ordered SrGe0.25Si0.75 (Pmm2) by SCAN+rVV10 → DOS near E_F (about ±0.4 eV) 0.347 states/eV per atom
ordered Hf0.5Ti0.5Fe2Al (P4/mmm), 1/1 superlattice by r2SCAN → DOS near E_F (about ±0.4 eV) 0.809 states/eV per atom, spin polarization around the Fermi energy -78.60 %, highest spin moment of any atom 0.699 Bohr magnetons
ordered Cs0.5K0.5GaPb (P4mm) by PBEsol → DOS near E_F (about ±0.4 eV) 0.332 states/eV per atom
AuF2 (Immm) by LDA → DOS near E_F (about ±0.4 eV) 0.338 states/eV per atom
CaPd2SnSi (I4mm) by rMS-RPBEl → DOS near E_F (about ±0.4 eV) 0.490 states/eV per atom
Ca2HfTiSb4 (P2/m), 1 + 1 superlattice by HSE06 → DOS near E_F (about ±0.4 eV) 0.199 states/eV per atom
ordered LaAuAl0.5In0.5Ga2 (Pmm2), 2/2 superlattice by HSE06 → DOS near E_F (about ±0.4 eV) 0.228 states/eV per atom
Ba2PtSr3 (Immm) by MS-PBEl → DOS near E_F (about ±0.4 eV) 0.983 states/eV per atom
Ir2PdPt2V (C2/m), 1/1 superlattice by HISS+SOC → DOS near E_F (about ±0.4 eV) 0.758 states/eV per atom
V6PdPt (Pm-3), 1 + 1 superlattice by LDA+SOC → DOS near E_F (about ±0.4 eV) 1.316 states/eV per atom
Al3AsGa3N3P2 (Pm), 1/1 superlattice by MS-PBEl → DOS near E_F (about ±0.4 eV) 0.029 states/eV per atom
GaRuSc (Imma) by HSE06 → DOS near E_F (about ±0.4 eV) 0.480 states/eV per atom
Nb6GeSb (P-4m2), 2 + 2 superlattice by PBEsol → DOS near E_F (about ±0.4 eV) 0.934 states/eV per atom, Voigt–Reuss–Hill shear modulus 78.70 GPa, E_Hill 207.3 GPa, VRH Poisson's ratio 0.317, longitudinal wave velocity of the polycrystalline aggregate 5.706 km/s, transverse elastic wave velocity in the polycrystal 2.954 km/s
Ge2MnNd2Re (P-4m2), 1/1 superlattice by TM (remark: doubtful) → DOS near E_F (about ±0.4 eV) 1.180 states/eV per atom
C2CrHf (I41/amd) by r2SCAN+rVV10 → DOS near E_F (about ±0.4 eV) 0.474 states/eV per atom, spin polarization around the Fermi energy 75.03 %, highest spin moment of any atom 2.091 Bohr magnetons
Mn2CoIn (F-43m) by TASK (remark: not the ground state) → DOS near E_F (about ±0.4 eV) 0.785 states/eV per atom, spin polarization around the Fermi energy -59.96 %, highest spin moment of any atom 3.958 Bohr magnetons
CuNiSn4 (P4/mmm) by BEEF-vdW → DOS near E_F (about ±0.4 eV) 0.402 states/eV per atom
Mn3RhTi2Zr2 (P4/mmm), 4/4 superlattice by PBEsol (remark: doubtful: it relaxed to a cell whose proportions differ from the given one's by over 8%) → DOS near E_F (about ±0.4 eV) 0.879 states/eV per atom, spin polarization around the Fermi energy -29.15 %, highest spin moment of any atom 0.941 Bohr magnetons
B2 AlPd by rev-vdW-DF2 → DOS near E_F (about ±0.4 eV) 0.324 states/eV per atom, Voigt–Reuss–Hill shear modulus 50.22 GPa, E_Hill 136.1 GPa, elastic modulus C11 190.0 GPa, elastic modulus C12 140.1 GPa, elastic modulus C44 79.96 GPa
AuCuFePt (I-4m2) by MS1 → DOS near E_F (about ±0.4 eV) 0.509 states/eV per atom, spin polarization around the Fermi energy -55.48 %, highest spin moment of any atom 3.299 Bohr magnetons
C54 Ge2Ti by mBEEF → DOS near E_F (about ±0.4 eV) 0.366 states/eV per atom
Cd6LaY (P4/mmm), 1/1 superlattice by M11-L → DOS near E_F (about ±0.4 eV) 0.327 states/eV per atom
Co2RhTi (P4/mmm) by TM → DOS near E_F (about ±0.4 eV) 1.161 states/eV per atom
Al2B2N3Sb (R3m) by rev-vdW-DF2 → DOS near E_F (about ±0.4 eV) 0.099 states/eV per atom
Sn3Te (P4/mmm) by PBEsol (remark: doubtful) → DOS near E_F (about ±0.4 eV) 0.476 states/eV per atom
ordered TiNiSi0.5Ge0.5 (P21/m), 2/2 superlattice by HSE06 → DOS near E_F (about ±0.4 eV) 0.225 states/eV per atom
Ag2FeHfZn2 (Imm2), 1/1 superlattice by MGGAC → DOS near E_F (about ±0.4 eV) 0.455 states/eV per atom, spin polarization around the Fermi energy -59.93 %, highest spin moment of any atom 2.895 Bohr magnetons
Zr2SiGe (Pmc21), 1 + 1 superlattice by MS-PBEl → DOS near E_F (about ±0.4 eV) 0.297 states/eV per atom
AgAuIn4 (P-6m2), 1/1 superlattice by optB88-vdW → DOS near E_F (about ±0.4 eV) 0.382 states/eV per atom
AuSr2 (Fm-3m) by MS-B86bl → DOS near E_F (about ±0.4 eV) 0.965 states/eV per atom
HfHgNi4 (F-43m) by HSE06 → DOS near E_F (about ±0.4 eV) 0.485 states/eV per atom
Ba2Au2In (Immm) by MS-PBEl → DOS near E_F (about ±0.4 eV) 0.616 states/eV per atom